Simulation summary

compound & case & functional & remark & result \\
\hline
pyridine adsorbed on β-Si3N4(10-10) with 4.5 NH2 and 4.5 NH per nm² & coverage 0.76 per nm², intact & HSE06-D3//r²SCAN+rVV10 & not checked against measurements & adsorption energy (negative if bound) -0.71 eV \\
NF3-adsorbed hydroxylated wurtzite ZnO(0001) slab with 5.6 bridging OH/nm² & coverage 0.92 per nm², intact & RPBE-D3//r²SCAN+rVV10 & not checked against measurements; the slab has an unscreened polarization field; at best metastable, as a reacted form is lower in r2SCAN+rVV10 & adsorption energy (negative if bound) -0.15 eV \\
H2 adsorbed on Si-terminated TaSi2(10-12) precovered with 15.7 H per nm² & 1.53 nm² cell & optB88-vdW//rev-vdW-DF2 & the same calculation in rev-vdW-DF2 missed its lab check on clean surfaces; the surface itself rearranges; the layer rearranges into a lower form than its reference; the search may have missed a lower arrangement of the layer & adsorption energy (negative if bound) -0.08 eV; change in adsorption energy from the clean surface (positive if weaker) -0.01 eV \\
CH4 on clean amorphous Al2O3 & coverage 0.90 per nm², intact & r²SCAN+rVV10 & not checked against measurements; one small patch, and a learned potential made the glass & adsorption energy (negative if bound) -0.28 eV \\